1. CaRuO₃ (No. 63): GGA-PBEsol reflectance (589 nm) 17.34 %, RI at 589 nm 2.426, optical extinction coefficient at a wavelength of 589 nm 0.044, RI at 193 nm 2.054, optical extinction coefficient at a wavelength of 193 nm 1.281
2. Zr₂TiO₄ (No. 69): r2SCAN+rVV10 reflectance (589 nm) 61.17 %, RI at 589 nm 2.432, RI at 193 nm 2.121, optical extinction coefficient at a wavelength of 193 nm 0.407